Computed values

r2SCAN on HSE06 geometries run on ZrSiO4 [I41/amd], La on Zr's site next to N on O's site, charge 0, spin 1, about Cs symmetry, nucleus: O with 1 Si at 1.63 Å and 2 Zr at 2.15 to 2.30 Å, 2.59 Å from the atom with the most spin, mean of 2 alike (remark: the ground state is unsure) finished: ¹⁷O quadrupolar coupling constant C_Q = -2.18 MHz, local spin population from Voronoi analysis = 0.075 electrons
r2SCAN on HSE06 geometries run on MgO, Ga–Li defect pair (Ga_Mg–Li_Mg), charge +1, spin 1/2, about Cs symmetry, nucleus: O with 5 Mg at 2.14 to 2.22 Å and 1 Li at 2.31 Å, with the most spin (remark: HSE06, which gave the structure, may spread the hole too far) finished: ¹⁷O quadrupolar coupling constant C_Q = -8.46 MHz, local spin population from Voronoi analysis = 0.445 electrons
r2SCAN on HSE06 geometries run on monoclinic ZrO2 [P2_1/c], Tc incorporated on the Zr sublattice, charge +2, spin 1/2, about C1 symmetry, nucleus: O with 1 Tc at 1.98 Å and 2 Zr at 2.12 to 2.13 Å, 1.98 Å from the atom with the most spin finished: ¹⁷O quadrupolar coupling constant C_Q = -4.81 MHz, local spin population from Voronoi analysis = 0.014 electrons
r2SCAN on HSE06 geometries run on alpha-quartz SiO2 [P3_221], S–Cu defect pair (S_O–Cu_i), charge 0, spin 1/2, about C1 symmetry, nucleus: O with 2 Si at 1.64 Å and 1 Cu at 2.15 Å, 2.15 Å from the atom with the most spin (remark: this charge is never the stable one) finished: ¹⁷O quadrupolar coupling constant C_Q = -4.58 MHz, local spin population from Voronoi analysis = 0.016 electrons
r2SCAN on HSE06 geometries run on monoclinic HfO2 [P2_1/c], Mg–W defect pair (Mg_Hf–W_Hf), charge -1, spin 1/2, about C1 symmetry, nucleus: O with 3 Hf at 2.15 to 2.26 Å and 1 W at 2.17 Å, 2.17 Å from the atom with the most spin finished: ¹⁷O quadrupolar coupling constant C_Q = -1.97 MHz, local spin population from Voronoi analysis = 0.039 electrons
r2SCAN on HSE06 geometries run on monoclinic Ga2O3, Hf–Li defect pair (Hf_Ga–Li_Ga), charge 0, spin 1/2, on the Ga site with 6 O at a mean 2.00 Å and the Ga site with 6 O at a mean 2.00 Å, about C1 symmetry, nucleus: O with 2 Ga at 1.80 to 1.81 Å and 1 Li at 1.98 Å, 2.91 Å from the atom with the most spin finished: ¹⁷O quadrupolar coupling constant C_Q = 4.98 MHz, local spin population from Voronoi analysis = 0.075 electrons
r2SCAN on HSE06 geometries run on HfZrO4 [Pc], Mg–Sr defect pair (Mg_Hf–Sr_Hf), polar orthorhombic phase, Hf and Zr in alternate (001) planes, charge -1, spin 1/2, about C1 symmetry, nucleus: O with 1 Hf at 2.09 Å, 2 Zr at 2.10 to 2.20 Å and 1 Mg at 2.31 Å, 2.85 Å from the atom with the most spin (remark: this charge is never the stable one) finished: ¹⁷O quadrupolar coupling constant C_Q = -1.24 MHz, local spin population from Voronoi analysis = 0.020 electrons
r2SCAN on HSE06 geometries run on hexagonal La2O3 [P-3m1], Fe incorporated on the La sublattice, charge +1, spin 3, about Cs symmetry, nucleus: O with 1 Fe at 1.91 Å and 3 La at 2.50 to 2.62 Å, 1.91 Å from the atom with the most spin finished: ¹⁷O quadrupolar coupling constant C_Q = -1.63 MHz, local spin population from Voronoi analysis = 0.207 electrons
r2SCAN on HSE06 geometries run on cubic Y2O3, vacancy–vacancy defect pair (v_O–v_Y), charge -2, spin 1/2, on the Y site with 6 O at a mean 2.28 Å, about C1 symmetry, nucleus: O with 4 Y at 2.22 to 2.34 Å, 4.29 Å from the atom with the most spin (remark: the sign means little, as η is near 1) finished: ¹⁷O quadrupolar coupling constant C_Q = 0.85 MHz
r2SCAN on HSE06 geometries run on rutile TiO2, Rh incorporated on the Ti sublattice, charge +2, spin 3/2, about C2 symmetry, nucleus: O with 3 Ti at 1.93 to 1.99 Å, 4.5 Å from the atom with the most spin, mean of 4 alike (remark: the ground state is unsure; the sign means little, as η is near 1) finished: ¹⁷O quadrupolar coupling constant C_Q = 1.19 MHz
r2SCAN on HSE06 geometries run on rutile GeO2, Hg incorporated on the Ge sublattice, charge +1, spin 1/2, about D2h symmetry, nucleus: O with 2 Ge at 1.83 Å and 1 Hg at 2.08 Å, 2.08 Å from the atom with the most spin, mean of 2 alike finished: ¹⁷O quadrupolar coupling constant C_Q = 9.08 MHz, local spin population from Voronoi analysis = 0.216 electrons
r2SCAN on HSE06 geometries run on 3C-SiC [F-43m], C–O defect pair (C_Si–O_C), 3C polytype, charge +1, spin 1/2, about C3v symmetry, nucleus: O with 3 Si at 1.84 Å, part of the defect, 2.77 Å from the atom with the most spin finished: ¹⁷O quadrupolar coupling constant C_Q = 6.65 MHz, local spin population from Voronoi analysis = 0.015 electrons
r2SCAN on HSE06 geometries run on ZnO, Li–S defect pair (Li_Zn–S_O), charge 0, spin 1/2, about Cs symmetry, nucleus: O with 4 Zn at 1.95 to 1.99 Å, 3.34 Å from the atom with the most spin, mean of 2 alike (remark: this charge is never the stable one) finished: ¹⁷O quadrupolar coupling constant C_Q = -0.77 MHz, local spin population from Voronoi analysis = 0.040 electrons
r2SCAN on HSE06 geometries run on alpha-Al2O3 [R-3c], La on Al's site next to Y on Al's site, charge +1, spin 1/2, about C1 symmetry, nucleus: O with 4 Al at 1.86 to 1.98 Å, 2.61 Å from the atom with the most spin finished: ¹⁷O quadrupolar coupling constant C_Q = 2.11 MHz, local spin population from Voronoi analysis = 0.025 electrons
r2SCAN on HSE06 geometries run on Si2N2O [Cmc21], B on Si's site next to F on O's site, charge -1, spin 1/2, about C1 symmetry, nucleus: O with 2 Si at 1.61 to 1.63 Å, 4.08 Å from the atom with the most spin (remark: this charge is never the stable one) finished: ¹⁷O quadrupolar coupling constant C_Q = -5.10 MHz, local spin population from Voronoi analysis = 0.006 electrons
HSE06 run on HfSiO4 [I41/amd], F on O's site next to Si on Hf's site, charge +2, spin 1/2, about C1 symmetry, nucleus: O with 1 Si at 1.64 Å and 2 Hf at 2.15 to 2.23 Å, 2.55 Å from the atom with the most spin (remark: the sign means little, as η is near 1) finished: ¹⁷O quadrupolar coupling constant C_Q = -2.08 MHz, quadrupolar asymmetry parameter η_Q = 0.97